Calculated properties

Rb2ZnH4 (I4/mmm)
functional: GGA-PBEsol
elastic tensor component C33: 27.18 GPa
elastic tensor component C44: 8.88 GPa
ν_VRH: 0.214
polycrystalline longitudinal sound velocity: 3.226 km s⁻¹
aggregate shear-wave velocity VS: 1.945 km s⁻¹
Debye temperature ΘD from the average sound velocity: 256.2 K

MnNi2Ga3 (P4/mmm)
functional: GGA-PBEsol
remark: not the ground state
elastic tensor component C33: 187.3 GPa
elastic tensor component C44: 100.2 GPa
maximum phonon frequency at Γ (simulation cell): 262.4 cm^-1
maximum atom-resolved spin moment: 2.262 μB
ν_VRH: 0.327
polycrystalline longitudinal sound velocity: 5.392 km s⁻¹

TaNbW2Co8 (P3m1)
functional: GGA-PBEsol
elastic tensor component C33: 510.2 GPa
elastic tensor component C44: 99.01 GPa
ν_VRH: 0.305
polycrystalline longitudinal sound velocity: 6.021 km s⁻¹
aggregate shear-wave velocity VS: 3.190 km s⁻¹
Debye temperature ΘD from the average sound velocity: 464.8 K

CaAuGa3 (I4mm)
functional: GGA-PBEsol
elastic tensor component C33: 117.0 GPa
elastic tensor component C44: 28.41 GPa
ν_VRH: 0.339
polycrystalline longitudinal sound velocity: 3.708 km s⁻¹
aggregate shear-wave velocity VS: 1.829 km s⁻¹
Debye temperature ΘD from the average sound velocity: 226.9 K

Mo3 Ta4 (P6/mmm)
functional: GGA-PBEsol
elastic tensor component C33: 378.4 GPa
elastic tensor component C44: 43.17 GPa
ν_VRH: 0.376
polycrystalline longitudinal sound velocity: 4.740 km s⁻¹
aggregate shear-wave velocity VS: 2.111 km s⁻¹
Debye temperature ΘD from the average sound velocity: 275.3 K

Cl6 Cs1 In1 Zn1 (P312)
functional: GGA-PBEsol
elastic tensor component C33: 22.82 GPa
elastic tensor component C44: 6.95 GPa
ν_VRH: 0.328
polycrystalline longitudinal sound velocity: 3.065 km s⁻¹
aggregate shear-wave velocity VS: 1.552 km s⁻¹
Debye temperature ΘD from the average sound velocity: 165.2 K

Ga4SbAs3 (P63mc), on the lattice of Ga4SbP3
functional: GGA-PBEsol
elastic tensor component C33: 186.6 GPa
elastic tensor component C44: 31.41 GPa
ν_VRH: 0.314
polycrystalline longitudinal sound velocity: 5.025 km s⁻¹
aggregate shear-wave velocity VS: 2.615 km s⁻¹
Debye temperature ΘD from the average sound velocity: 311.1 K

SrRuTeO6 (P312)
functional: r²SCAN
elastic tensor component C33: 108.4 GPa
elastic tensor component C44: 40.96 GPa
maximum atom-resolved spin moment: 1.531 μB
ν_VRH: 0.308
polycrystalline longitudinal sound velocity: 5.559 km s⁻¹
aggregate shear-wave velocity VS: 2.929 km s⁻¹